Compound	Space group	Case	Method	Remark	Result	observed
fcc LaH3	-	-	SCAN	doubtful: the gap is so narrow that the bands may be crossed or inverted	calculated band gap 0.14 eV	optical gap = 1.87 eV
rhombohedral Cr3Mo3Si2	R32	-1.5% [0001] uniaxial strain	CHGNet 0.3.0 (machine-learned potential)	-	elastic strain energy 1.559 meV/atom; uniaxial stress (tension positive) -2.570 GPa	-